Calculated properties

With DFT (r2SCAN), we obtain for an O atom (bonded to 3 In; 3.74 Å from the defect) at interstitial H (charge +1; as a hydroxyl; nearest metals Zn at 2.5 Å, In at 2.8 Å, In at 2.9 Å, In at 2.9 Å and In at 3.0 Å) in amorphous In-Ga-Zn-O (In:Ga:Zn = 10:1:1) (remark: such values missed their lab check; a learned potential made the glass) a ¹⁷O QCC (C_Q) of 5.76 MHz and a quadrupolar asymmetry parameter η<sub>Q</sub> of 0.60. With HSE06 on r2SCAN geometries, we obtain for an O atom (bonded to 3 Zn; 2.91 Å from the defect) at interstitial H (charge -1; as H on metal; nearest metals Zn at 1.7 Å, Zn at 1.7 Å, Zn at 2.1 Å, Zn at 2.6 Å and In at 3.1 Å) in amorphous oxide of In and Zn in the atomic ratio 1:5 (remark: such values missed their lab check; a learned potential made the glass; usually not the lowest form at this charge) a ¹⁷O QCC (C_Q) of 4.80 MHz. With r2SCAN+rVV10, we obtain for the band of the Si-O stretch of O bonded to Hf and Si (one mode per cell) at the reacting site after the step HfCl4 → HfCl3* + Cl* on bare α-quartz SiO<sub>2</sub>(0001) reconstructed with surface Si-O-Si bridges (1.4 nm² cell) (remark: not checked against measurements; the product may have lower forms) an IR intensity per cell with the field normal to the surface of 210 km/mol. With optB88-vdW//rev-vdW-DF2, we obtain for O*-assisted removal of acac from adsorbed Pt(acac) on Pt(111), leaving Pt* and adsorbed CH<sub>3</sub>C(O)<sub>2</sub>CHC(CH<sub>3</sub>)O (acac: acetylacetonate) (remark: the same calculation in rev-vdW-DF2 missed its lab check; the path may rise further; the barrier may be too low, as DFT didn't follow the whole path; only an estimate, as no saddle converged) a ΔE‡ from the separately adsorbed reactants of 1.79 eV. Calculations on loss of the cyclic CH<sub>2</sub>CHCHCHCHCH ligand from adsorbed Ru(cyclo-CH<sub>2</sub>CHCHCHCHCH) to the Ru(10-15) surface, leaving Ru* with harmonic transition-state theory on optB88-vdW//rev-vdW-DF2 (remark: the same calculation in rev-vdW-DF2 missed its lab check on barriers; an adsorbate's ring lies on the surface, and has nearly left its metal; DFT didn't follow the whole path) yield a log10 of the rate constant of the forward reaction in s⁻¹ at 200 °C of 1.3, a log10 of the rate constant of the forward reaction in s⁻¹ at 300 °C of 3.3 and a log10 of the rate constant of the forward reaction in s⁻¹ at 400 °C of 4.6. Calculations on Ca on Zn's site in zinc-blende ZnS in F-43m (with the pure elements as reservoirs) with r2SCAN with HSE06 band edges (remark: not checked against measurements) yield an E<sub>form</sub> (E<sub>F</sub> at midgap) of -1.57 eV and a most stable charge state with the Fermi level at midgap of 0.00 e. With r2SCAN molecular dynamics, we obtain for a PKA on the In sublattice of ordered In<sub>0.5</sub>Ga<sub>0.5</sub>As (CuAu-ordered zinc blende structure, bonded to 4 As, 144-atom cell at 0 K, kicked along [-0.52 -0.3 1], 24° from pointing at a bonded neighbour, on a line that passes 1.1 Å from the As atom 2.4 Å ahead) (remark: not checked against measurements; from the kinematics of one head-on collision with a free atom) a lowest Xe ion impact energy that can deliver the threshold recoil for any residual damage of 16.5 eV and an electron beam energy threshold for any lasting displacement damage of 556 keV. With r2SCAN+rVV10, we obtain for the etch step *Mg + *OH + HCl(g) + H2O(g) → *Mg-Cl + H2O(g) + H2O(g) (HCl turning OH into H2O, with H2O as the proton's relay) on MgO(111), hydroxylated, bridging OH at 13.1 per nm² (0.91 nm² cell) a d(Mg–Cl) of the new bond in the product of 2.62 Å. Calculations on a Te dopant on an O site in α-alumina (net spin 0 μB at charge +2 and 1 μB at charge +1) with HSE06 + one-dimensional multiphonon theory (remark: other routes probably dominate; such values missed their lab check badly, and real capture can be far faster) yield an electron trapping cross-section at 300 K, direct multiphonon mechanism, trap charge +2 before capture of 5.1e-23 cm², an electron trapping cross-section at 150 K, direct multiphonon mechanism, trap charge +2 before capture of 1.6e-23 cm², an electron trapping cross-section at 450 K, direct multiphonon mechanism, trap charge +2 before capture of 3.5e-22 cm², an electron capture coefficient C<sub>n</sub> at 300 K by direct multiphonon capture, initial charge state +2 of 9.7e-16 cm³/s and a local Arrhenius activation energy of the electron-capture cross-section σ<sub>n</sub> at about 300 K, trap charge +2 before capture of 0.09 eV. Calculations on the reaction CCTBA → CO* + C11H10Co2O5* (dissociative adsorption) on clean TiN(100) (1.16 nm² cell) with rev-vdW-DF2//r2SCAN+rVV10 (remark: not checked against measurements) yield a reaction energy relative to the separated reactants of -2.07 eV and a best-site reaction energy, separated reactants to product (best of the sites found) of -2.44 eV. Calculations on an In atom (neighbours O at 2.10, 2.12, 2.18, 2.21, 2.24 and 2.27 Å; nearest metal Zn at 3.14 Å; 3.05 Å from the defect) at interstitial H (charge +1; as a hydroxyl; nearest metals In at 2.6 Å, In at 2.7 Å, In at 2.8 Å, Zn at 3.0 Å and In at 3.1 Å) in amorphous oxide of In and Zn in the atomic ratio 1:1 with LAK ΔSCF on r2SCAN geometries (remark: not checked against measurements; a learned potential made the glass; without the cell's charged background, about 0.2 eV higher per unit of positive charge) yield an In 3d core-level binding energy shift relative to the In average in the defect-free film of 0.16 eV. With DFT (PBEsol), we obtain for the band of the wag of NH2 bonded to Hf and Si (mixed with the twist of NH2 bonded to Hf and Si; the highest in wavenumber of 4 such; one mode per cell) at the reacting site after the step N-H* + HfBr4 → N-HfBr3* + HBr on β-Si<sub>3</sub>N<sub>4</sub>(0001) with NH<sub>2</sub> and NH coverages of 6.0 and 6.0 nm⁻² (1.5 nm² cell) (remark: such values missed their lab check in r2SCAN+rVV10; the product may have lower forms) a harmonic normal-mode frequency of 1056 cm-1. Calculations on Cl at the coincidence-site interface formed by Ru(0001) and WC-structure TaN(0001) with Ta termination (substituting for Ru 1.2 Å from the interface plane, one solute atom per 1.01 nm², matched at 16:13 surface cells, rotated by 13.9°, TaN strained by 2.2% and 2.2%) with DFT (r2SCAN) (remark: not checked against measurements; an idealized interface, with no sites tried inside the TaN) yield an E<sub>seg</sub> vs. substitutional solute in bulk Ru (E<sub>seg</sub> < 0: segregation favored) of -1.37 eV. Calculations on an ordered monolayer of the phosphonic acid C11H23O3P (R-PO(OH)2 → RPO3H* + ½ H2, R = undec-10-enyl) on bare Rh(111) substrate (4.02 molecules per nm², 1 per cell) with rev-vdW-DF2 (remark: not checked against measurements) yield a per-molecule reaction energy ΔE<sub>r</sub> (from the uncoated surface and gaseous reactant, ΔE<sub>r</sub> < 0 favorable) of -2.31 eV, a reaction energy per unit area relative to the uncoated surface and gas-phase molecules (negative = favorable) of -9.3 eV/nm² and a surface work function prior to functionalisation of 5.46 eV. Calculations on a Cl dopant on a S site in 2H-molybdenum disulfide in P6<sub>3</sub>/mmc with DD-RSH-CAM (remark: this method missed its lab check) yield a lower end of the stable charge-state range of 0.00 e. With DD-r2SCAN, we obtain for the Al–vacancy complex (Al<sub>Ga</sub>–V<sub>Zn</sub>) in IGZO in P2/m (with its cations ordered, net spin 1 μB at charge -1 and 0 μB at charge -2) (remark: one charge is never the lowest (negative U)) a mass-weighted displacement ΔQ between charge states -1 and -2 of 4.03 amu^½ Å and a maximum ionic displacement between the -1 and -2 charge states of 0.27 Å. Calculations on AlEt3 adsorbed on bare AlN(10-10) (coverage 1.08 per nm², intact) with r2SCAN+rVV10 (remark: partly dissociated, with a bond stretched by over 18%; at best metastable, as a reacted form is lower in r2SCAN+rVV10) yield an energy cost of deforming the surface to its adsorbed geometry of 0.64 eV, a molecular deformation energy on adsorption of 2.19 eV, an adsorbate-slab interaction energy, excluding deformation energies of -6.34 eV and an E<sub>ads</sub>,nl (nonlocal dispersion part of the adsorption energy) of -0.67 eV. Calculations on a near-interface Si vacancy in Si<sub>3</sub>N<sub>4</sub>/Si(111) (1.7 Å into the Si from interface 1, at a site bonded to 4 Si) with hybrid DFT (HSE06) (remark: one site in one model; one charge is only metastable; the defect moves or rebonds away from this site; this method missed its lab check; includes rebonding) yield a vertical transition level relative to the Si valence band maximum, q = +1 → 0 of 1.21 eV, a relaxation energy after the vertical transition from charge +1 to 0 of 1.82 eV and a mass-weighted displacement ΔQ between charge states +1 and 0 of 4.5 amu^½ Å. With DFT (PBEsol), we obtain for diffusion of C in the plane of the coincidence interface of Cu(111) with Si-terminated 3C-SiC(111) (matched at 13:9 surface cells, rotated by 13.9°, SiC strained by -1.4% and -1.4%) (remark: the same calculation in r2SCAN missed its lab check; an idealized interface) a segregation energy referenced to the solute's lowest-energy site in bulk Cu (negative values favor segregation) of -0.28 eV. With DD-RSH-CAM, we obtain for Nb on Al's site in Al8SbAs7 in F-43m (an ordered alloy, on the 16e site with 4 As neighbours at a mean 2.48 Å) a most positive stable charge state of 1 e and a lower end of the stable charge-state range of 0.00 e. Calculations on the B–Zn complex (B<sub>Ga</sub>–Zn<sub>Ga</sub>) in wurtzite gallium nitride in P6<sub>3</sub>mc (in its lowest form at each charge) with DD-r2SCAN (remark: not checked against measurements) yield a V<sub>rel</sub> (q = 0) of -4.7 Å³, a rate of change of formation energy with (001) in-plane biaxial tensile strain at charge 0 of 42 meV/%, a strain derivative of the defect formation energy for uniaxial stress along [100] (tensile strain positive), charge state 0, minimum over defect orientations of -9 meV/% and a highest slope of formation energy vs. tensile strain among defect orientations, uniaxial stress along [100], charge 0 of 53 meV/%. With DFT (LDA), we obtain for a superlattice of alternating (001) layers of perovskite SrTiO<sub>3</sub> and CaTiO<sub>3</sub> (1 and 3 cation planes in turn, stress-free, space group Pmc21, pseudocubic axes a ≤ b, single domain at 0 K and fixed strain) (remark: the same calculation in r2SCAN+rVV10 missed its lab check; functionals disagree over twofold along one direction; the cell is polar, so this may be a frozen ferroelectric's response; omits the quantum motion that keeps real SrTiO3 non-polar) an average static permittivity ⟨ε<sub>s</sub>⟩ of 250, a zero-frequency relative permittivity along the layer normal of 199, a static dielectric tensor component ε<sub>aa</sub> of 275, a total (electronic + ionic) dielectric constant along b of 275 and a c-axis static dielectric constant of 199. Calculations on a bilayer of boron phosphide on MoSSe (S-Mo-Se from the bottom) in AbA Cb stacking (sites lettered from the bottom, anions in capitals, strained to a common lattice) with HSE06-D3(BJ) on r2SCAN+rVV10 geometries (remark: not checked against measurements) yield an electrostatic potential step Δφ across the slab (vacuum above minus below) of 955.7 mV. Calculations on wurtzite ZnO with 25% Be on the cation sublattice ((0001) film at +3% biaxial strain, one quasi-random Zn36Be12O48 cell, uniform polarization reversal through the layered hexagonal structure) with r2SCAN+rVV10 (remark: this method missed its lab check; real films switch at far lower fields) yield a theoretical intrinsic coercivity from the steepest slope of the polarization-reversal path, forward of 22.5 MV/cm and a backward intrinsic coercive field (maximum-slope estimate from the switching path) of 24.2 MV/cm. With r2SCAN ΔSCF, we obtain for a Zn atom (neighbours O at 1.90, 1.98, 1.99 and 2.04 Å; nearest metal Zn at 2.82 Å; 2.39 Å from the defect) at an O vacancy (charge +2; the missing O was bonded to 2 In and 1 Zn; nearest metals Zn at 2.4 Å, Zn at 2.6 Å, In at 2.7 Å, In at 3.0 Å and In at 3.1 Å) in amorphous In-Ga-Zn-O (In:Ga:Zn = 2:1:3) (remark: not checked against measurements; a learned potential made the glass; without the cell's charged background, about 0.2 eV higher per unit of positive charge) a Zn 2p core-level binding energy shift relative to the Zn average in the defect-free film of 0.69 eV. Calculations on the reaction Si-C + H2S → Si-SH + H-C of one molecule with one Si-C bond in a-SiOC (9 at.% C, H-free, Si<sub>42</sub>C<sub>10</sub>O<sub>64</sub> supercell) (at one 1.94 Å bond picked for a low transition state, with the attacked Si bonded to 3 O and 1 C, and the leaving C to 4 Si at angles of 106°, 110° and 114° to the bond, with the molecule beside it, before it reacts) with r2SCAN+rVV10 (remark: the glass is a bond-switching model) yield a d(Si–C) between the attacked and leaving atoms of 1.94 Å, a separation between the Si under attack and the incoming molecule's S of 3.84 Å, a S–H distance (S from the molecule, H the transferred atom) of 1.34 Å and a distance d(C–H) between the leaving and transferred atoms of 4.60 Å. Calculations on gaseous CrO2Br2 (name: dibromodioxochromium) with binary-encounter-Bethe (BEB) theory on G0W0 levels//ωB97X-D3(BJ) (remark: not checked against measurements) yield a total electron ionization cross section at 12 eV of 0.264 Å², a total electron ionization cross section at 15 eV of 1.97 Å², a total electron ionization cross section at 20 eV of 5.27 Å², a total electron ionization cross section at 30 eV of 9.56 Å², a total electron ionization cross section at 50 eV of 13.1 Å² and a total electron ionization cross section at 70 eV of 13.9 Å². Calculations on Pt migration by the vacancy mechanism in MoC in P-6m2 (on Mo's site, paired with a vacancy of Mo, rich limits set by the pure elements or spontaneous vacancies, ignoring other compounds) with RPBE on r2SCAN geometries (remark: the same calculation in r2SCAN missed its lab check; diffusion in real samples may be far faster) yield a diffusion activation energy at the equilibrium vacancy concentration under Mo-rich conditions of 8.11 eV and a diffusion activation energy at the equilibrium vacancy concentration under C-rich conditions of 7.74 eV. Calculations on a Rh dopant on a Hf site in ordered Hf<sub>0.5</sub>Zr<sub>0.5</sub>O<sub>2</sub> in Cmmm with hybrid DFT (HSE06) (remark: less sure for a partly filled d or f shell; an unsure finite-size correction; the host's gap may be too narrow) yield a (−3/−5) transition level above the valence band of 4.96 eV and a (−3/−5) transition level below the conduction band of 0.40 eV. With binary-encounter-Bethe (BEB) theory on G0W0 levels//ωB97X-D3(BJ), we obtain for gaseous SH(NMe2) (name: (dimethylamido)hydridosulfur) (remark: this method missed its lab check) a total electron ionization (EI) cross-section maximum of 12.6 Å². Calculations on a kink in the A step (close-packed, with a square microfacet) on the (111) surface of Ni in Fm-3m (unreconstructed, from the vicinal (9 7 13) surface with kinks 6.1 Å apart and terraces 8.2 Å wide) with RPBE on rescaled PBEsol geometries (remark: the same calculation in r2SCAN+rVV10 missed its lab check) yield an energy cost of forming a single kink of 151 meV, an estimated mean separation of thermally excited kinks (25 °C, independent-kink approximation) of 44 nm, an estimated mean separation of thermally excited kinks (200 °C, independent-kink approximation) of 5.2 nm and an estimated mean separation of thermally excited kinks (400 °C, independent-kink approximation) of 1.9 nm. With LAK on r2SCAN geometries, we obtain for an O atom (bonded to 4 In at 2.14 to 2.38 Å) in amorphous-phase In<sub>2</sub>O<sub>3</sub> (defect-free, quenched sample 6) (remark: such values missed their lab check; a learned potential made the glass; the sign means little, as η is near 1) a ¹⁷O QCC (C_Q) of 2.83 MHz.